crystal	space group	theory	remark	excess enthalpy over a mechanical mixture of Pnma HfCoSi and Pnma VCoSi [meV atom⁻¹]
HfVCo2Si2 (hafnium vanadium cobalt silicide)	Pmn2_1	TPSS	doubtful: it includes the strain energy of another functional's geometry	31.42